* GaAl₅ (No. 12): SevenNet-0 (machine-learned potential) average volume per atom 16.7 Å^3/atom
* GaS, 2D slab, in-plane εxx = εyy = +3%: GGA-PBEsol strain energy per atom 14.91 meV/atom, mean in-plane stress (σxx + σyy)/2 (negative in compression) 2.814 N/m
* ordered Sn₀.₅Ge₀.₅Te (No. 6): GGA-PBEsol bulk modulus 37 GPa
* TiMoS₄ (No. 187): LAK (remark: doubtful: the average over energy may be far from the value at the Fermi level itself, and can even change the other way) electronic DOS in a window of about ±0.2 eV centered on the Fermi energy 0.138 states/eV per atom